Computed values

formula; symmetry; system; theory; electron affinity [eV]
Al₃PAs₂ (101̄0); P6₃mc; 6.9 Å film; r2SCAN meta-GGA; 3.73
SrIn₂SnO₆; -; (11-20) film, about 11 Å thick (on the ordered crystal's own axes); WC; 4.56